Y3Ir8B6 (Fmmm) by r2SCAN meta-GGA → electrons per atom (filled shells, Y 4d) 2.0, band centre from the Fermi level (filled shells, Y 4d) -3.44 eV, electrons per atom (filled shells, Ir 5d) 7.8, band centre from the Fermi level (filled shells, Ir 5d) -4.20 eV, electrons per atom (filled shells, B 2p) 2.5, band centre from the Fermi level (filled shells, B 2p) -5.28 eV
RbTl2CuO2 (Pnnm) by r2SCAN+rVV10 → electron density of states mass 0.52 m_e, effective density of conduction states at 300 K 9.4e+18 per cm³, distance to the next conduction band 0.57 eV, hole mass 3.6 m_e, hole density of states mass 5.7 m_e, effective density of valence states at 300 K 3.4e+20 per cm³
K2U2HfSe6 (C2/m) by HSE06 hybrid DFT → theoretical band gap 0.6 eV
Ca3LaSi8 (P-4m2) by r2SCAN meta-GGA → shear modulus 45.2 GPa, Young's modulus 112 GPa, Poisson ratio 0.24, density 3.20 g/cm³, hydrostatic bulk modulus 68.1 GPa, universal anisotropy index 0.35